V5B2Ge (I4/mcm), neutral V vacancy (14-fold site), 32-atom cell by r2SCAN+rVV10 => electronic DOS in a window of about ±0.4 eV centered on the Fermi energy 0.482 states/eV per atom
Li3IrO4 (P-1) by r2SCAN => cell parameter a 3.056 angstrom, lattice parameter b 4.985 angstrom, c lattice constant 5.056 angstrom
Ga2Ir (P-62m, hexagonal), V_Ga⁰ defect (12-fold site), periodic cell with 27 atoms by HISS => electronic DOS in a window of about ±0.4 eV centered on the Fermi energy 0.239 states/eV per atom
GaZnTi2 (P4/mmm, tetragonal), Li_Ga defect, on 1 of 8 sublattice sites by r2SCAN => cell parameter a 4.005 angstrom, c lattice constant 3.823 angstrom, mean dopant-site bond length (CN = 12) 2.796 angstrom, per-atom volume change ΔV/V0 0.140 %